DFT results

[harmonic transition-state theory on RPBE//rev-vdW-DF2] CH3CCH3* dissociation to CH3CCH2* and H* on NiSi(010) with mixed Ni/Si termination (indexed with b < a < c) (remark: the barrier may be too low, as DFT didn't follow the whole path): log10 k_f(200 °C) in s⁻¹ = 3.4, log10 k_f(300 °C) in s⁻¹ = 5.0, log10 k_f(400 °C) in s⁻¹ = 6.1, log10 of the reverse rate constant in s⁻¹ at 300 °C, per site at unit coverages = 5.0